At the r²SCAN level, the (1 0 0) surface of Cu$_{3}$PSe$_{3}$S [Cm] (remark: may be polar) shows a surface energy of 0.38 J/m².
According to GGA-PBEsol, the (1 0 5) surface of CaY$_{2}$O$_{2}$ [I4/mmm] has a surface energy of 0.73 J/m².
At the r²SCAN+rVV10 level, the (2 0 1) surface of LiSbS [P4/nmm] shows a surface energy of 0.36 J/m².
According to r²SCAN, the (1 1 0) surface of Y$_{2}$S [P4/nmm] has a surface energy of 0.87 J/m².
According to r²SCAN, the (2 1 3) surface of AgCu$_{2}$PS$_{4}$ [I$\bar{4}$2m] has a surface energy of 0.43 J/m².
According to r²SCAN, the (1 1 0) surface of AgMg$_{2}$GaS$_{4}$ [I$\bar{4}$2m] has a surface energy of 0.59 J/m².
According to r²SCAN, the (1 0 0) surface of Cr3Si-type V$_{3}$Pt has a surface energy of 2.75 J/m².
At the r²SCAN level, the (10$\bar{1}$1) surface of Pd$_{5}$GeSb [P6$_{3}$cm] shows a surface energy of 1.18 J/m².
At the r²SCAN level, the (3 1 0) surface of cubic perovskite BaNbO$_{3}$ shows a surface energy of 1.46 J/m².
At the r²SCAN+rVV10 level, the (2 0 1) surface of NaAsTe$_{2}$ [C2] shows a surface energy of 0.26 J/m².
According to r²SCAN, the (12$\bar{3}$2) surface of Er$_{2}$Fe$_{3}$Al [R$\bar{3}$m] has a surface energy of 1.71 J/m².
At the r²SCAN level, the (10$\bar{1}$2) surface of AlHf$_{3}$N$_{2}$ [P6$_{3}$/mmc] shows a surface energy of 2.04 J/m².
At the GGA-PBEsol level, the (010) surface of CaNiIn4 [Cmcm] (no spin) shows a surface energy of 0.87 J/m².
At the r²SCAN level, the (0001) surface of Ti$_{3}$C$_{2}$P [P6$_{3}$/mmc] shows a surface energy of 1.89 J/m².
According to r²SCAN+rVV10, the (111) surface of Cs2HgAlBr6 [Fm-3m] (remark: perhaps lowered by a distortion) has a surface energy of 0.17 J/m².
At the r²SCAN level, the (1 0 0) surface of UNiAs$_{2}$ [P4/nmm] shows a surface energy of 1.24 J/m².
According to r²SCAN, the (2 1 1) surface of ScHfRuRh [F$\bar{4}$3m] has a surface energy of 2.35 J/m².
According to r²SCAN, the (102) surface of BaSrZr2O6 [P4/mmm] has a surface energy of 1.31 J/m².
According to r²SCAN, the (11$\bar{2}$0) surface of ZnAlAsS [R3m] has a surface energy of 0.66 J/m².
According to r²SCAN, the (2 2 1) surface of Ho$_{3}$GaO$_{6}$ [Cmc2$_{1}$] (remark: may be polar) has a surface energy of 1.32 J/m².
According to r²SCAN+rVV10, the (2 0 1) surface of ordered Sr$_{0.5}$Ca$_{0.5}$TiO$_{3}$ [Cmcm] has a surface energy of 1.46 J/m².
At the r²SCAN+rVV10 level, the (1 0 0) surface of Cu$_{2}$ZnGeTe$_{2}$S$_{2}$ [P1] shows a surface energy of 0.61 J/m².
At the r²SCAN level, the (110) surface of Cu2Al2Te3Se [C2] shows a surface energy of 0.41 J/m².
At the r²SCAN+rVV10 level, the (1 1 0) surface of MgIn$_{2}$O$_{4}$ [Imma] shows a surface energy of 1.55 J/m².